First-principles data

Crystal  Space group  Case  Method  Result
IrAl2  Fm-3m  -  RPA@r2SCAN  formation energy -0.71 eV per atom
Ti2ZrMoSe8  C2/m  +3% biaxial strain in the (100) plane  rVV10  volume per atom 23.9 Å^3/atom
Li2RaGeSe4  I-42m  under uniaxial strain of -0.8% in the [100] direction  PBEsol  effective mass of electrons 0.39 m₀
Hf3TiC3N  Amm2  -  PET-MAD-S 1.6 (machine-learned potential)  G_VRH 178.2 GPa; VRH Young's modulus 422.7 GPa; ν_VRH 0.186; longitudinal sound velocity vl (polycrystalline) 6.423 km/s; shear sound speed (polycrystalline) 3.989 km/s; Debye temperature from elastic wave velocities 576.0 K